crystal, space group, system, theory, mean density of states in a window of roughly ±0.4 eV centred on E_F [states/eV per atom], highest spin moment of any atom [μB], strain energy E_s [meV per atom], "average in-plane normal stress (+ tensile, − compressive) [GPa]"
ZnMnTe2, Pmmm, +1.5% biaxial strain in the (010) plane, PBEsol, 0.303, 3.836, 3.145, 1.564